Computed values

the gas-phase dissociative electron attachment e⁻ + MoSCl3 → MoCl3 + S⁻
functional: CCSD(T)//ωB97X-D3(BJ)
remark: not checked against measurements; some of this molecule's thresholds have a large triples correction
reaction threshold energy from thermochemistry at 0 K: 2.08 eV